Calculated properties

bare ruthenium(0001), (ethylcyclopentadienyl)(pyrrolyl)ruthenium adsorbed on a full inhibitor layer of butanethiol (bound by BuSH → C4H9S* + ½ H2; 5.7 per nm²), 1.57 nm² cell by r2SCAN+rVV10 (remark: not checked against measurements) -> adsorption energy for molecular (undissociated) adsorption, negative if favorable -0.51 eV
bare tungsten(110), tetrakis(dimethylamido)hafnium adsorbed on a full inhibitor layer of butanal (bound by butanal → C4H7O* + ½ H2; 4.0 per nm²), less one molecule per cell,, 1.48 nm² cell by rev-vdW-DF2//r2SCAN+rVV10 (remark: not checked against measurements) -> adsorption energy for molecular (undissociated) adsorption, negative if favorable -0.93 eV
hydroxylated monoclinic ZrO₂ (1̄11) surface with a bridging OH density of 4.5 nm⁻², tetrakis(dimethylamido)hafnium adsorbed on a full inhibitor layer of (dimethylamino)trimethylsilane (bound by SiMe3(NMe2) + H* → SiC3H9* + C2H7N; 3.0 per nm²), less one molecule per cell,, 1.33 nm² cell by rev-vdW-DF2//r2SCAN+rVV10 (remark: not checked against measurements; includes a rearrangement of the surface) -> adsorption energy for molecular (undissociated) adsorption, negative if favorable -0.46 eV
bare molybdenum(110), tetrakis(dimethylamido)molybdenum adsorbed on a full inhibitor layer of acetic acid (bound by AcOH → C2H3O* + O* + ½ H2; 3.9 per nm²), less one molecule per cell,, 1.54 nm² cell by r2SCAN+rVV10 (remark: not checked against measurements; the adsorbed precursor is ionized, so this holds only at about one per cell) -> adsorption energy for molecular (undissociated) adsorption, negative if favorable -1.62 eV
a-Si₃N₄ slab terminated by NH₂ (4.3 nm⁻²) and NH (4.3 nm⁻²), tetrakis(dimethylamido)hafnium adsorbed on a full inhibitor layer of butanal (bound by butanal → C4H8O*; 0.9 per nm²), 1.16 nm² cell by r2SCAN+rVV10 (remark: not checked against measurements; one patch of a glass that a learned potential made; the slab has a lower form) -> adsorption energy for molecular (undissociated) adsorption, negative if favorable -1.19 eV
bare copper(111), tetrakis(tert-butoxo)hafnium adsorbed, 1.48 nm² cell by RPBE//r2SCAN+rVV10 (remark: not checked against measurements) -> adsorption energy for molecular (undissociated) adsorption, negative if favorable 2.70 eV
model SiOCH: methylated a-SiO₂, 2.8 Si-CH₃ nm⁻², 1.4 OH nm⁻², tetrakis(ethylmethylamido)hafnium adsorbed, 1.45 nm² cell by r2SCAN+rVV10 (remark: not checked against measurements; one patch of a glass that a learned potential made; the slab may have a lower form) -> adsorption energy for molecular (undissociated) adsorption, negative if favorable -1.09 eV
a-HfO₂ slab with 6.7 surface OH per nm², dimethylbis(methylcyclopentadienyl)hafnium adsorbed on a full inhibitor layer of (dimethylamino)trimethylsilane (bound by SiMe3(NMe2) + H* → SiC3H9* + C2H7N; 2.5 per nm²), 1.19 nm² cell by ωB97M-V//r2SCAN+rVV10 (remark: not checked against measurements; one patch of a glass that a learned potential made) -> adsorption energy for molecular (undissociated) adsorption, negative if favorable -0.89 eV
bare TiN(100), MoOF4 adsorbed on a full inhibitor layer of acetylacetone (enol) (bound by Hacac → C5H7O2* + ½ H2; 3.4 per nm²), less one molecule per cell,, 1.78 nm² cell by optB88-vdW//r2SCAN+rVV10 (remark: not checked against measurements; its electronic state is in doubt) -> adsorption energy for molecular (undissociated) adsorption, negative if favorable -3.18 eV
amorphous WO₃ with 4.1 OH/nm² (model of the native oxide on W), HfCl4 adsorbed, 1.46 nm² cell by optB88-vdW//r2SCAN+rVV10 (remark: not checked against measurements; one patch of a glass that a learned potential made) -> adsorption energy for molecular (undissociated) adsorption, negative if favorable -1.22 eV
a-Al₂O₃ slab with 7.2 surface OH per nm², MoCl5 adsorbed on a full inhibitor layer of butylphosphonic acid (bound by BuPO3H2 + OH* → PC4H10O3* + H2O; 5.4 per nm²), less one molecule per cell,, 1.11 nm² cell by HSE06-D3(BJ)//r2SCAN+rVV10 (remark: not checked against measurements; includes a rearrangement of the surface; one patch of a glass that a learned potential made; the reference layer relaxed to a lower form; the slab has a lower form) -> adsorption energy for molecular (undissociated) adsorption, negative if favorable -1.58 eV
a-TiO₂ slab with 4.1 surface OH per nm², HfCl4 adsorbed on a full inhibitor layer of (dimethylamino)trimethylsilane (bound by SiMe3(NMe2) + H* → SiC3H9* + C2H7N; 3.4 per nm²), 1.46 nm² cell by rev-vdW-DF2//r2SCAN+rVV10 (remark: not checked against measurements; it binds more strongly between the inhibitors; one patch of a glass that a learned potential made) -> adsorption energy for molecular (undissociated) adsorption, negative if favorable -0.41 eV
Cu₂O(100) with 5.6 bridging OH per 100 Å² (model for the native oxide on copper), butylphosphonic acid adsorbed, 1.43 nm² cell by optB88-vdW//r2SCAN+rVV10 (remark: not checked against measurements) -> adsorption energy for molecular (undissociated) adsorption, negative if favorable -1.58 eV
Si(100)-(2×1), with one H on each dimer atom, carrying the product of MoO2Br2 → MoOBr2(H)* + O* (with what it took from the surface in brackets), H2 adsorbed, 1.18 nm² cell by rev-vdW-DF2//r2SCAN+rVV10 (remark: not checked against measurements) -> adsorption energy for molecular (undissociated) adsorption, negative if favorable -0.06 eV